compound; space group; functional; result
Sc3Pt3SiP2; P-62m; r²SCAN; E_f -1.34 eV/atom
V7Tc7Ni3Al4B14; Amm2, No. 38; PBEsol; "mass density 7.12 g/cm3; energy relative to the most stable decomposition products 17 meV/atom; DOS at the Fermi level 0.48 per eV per atom"